First-principles data

SiC (P42/mnm), -1.6% biaxial strain in the (001) plane
functional: HSE06
calculated direct band gap: 3.497 eV
measured: unstrained SiC (cubic, F-43m): smallest direct gap = 6.0 eV (300 K)

Cu₂ZnSiS₂Te₂ (C2, #5), biaxially strained by -1.5% in the (001) plane
functional: r2SCAN
calculated direct band gap: 1.111 eV

YMoN3 (Ama2)
functional: HSE06
calculated direct band gap: 2.341 eV

chalcostibite CuSbS2 (Pnma), +2.4% uniaxial strain along [100]
functional: HSE06
calculated direct band gap: 1.691 eV
strain energy per atom: 3.247 meV/atom
uniaxial stress (+ tensile, − compressive): 2.031 GPa
measured: unstrained CuSbS2 (Pnma): smallest direct gap = 1.6 eV (300 K, optical absorption)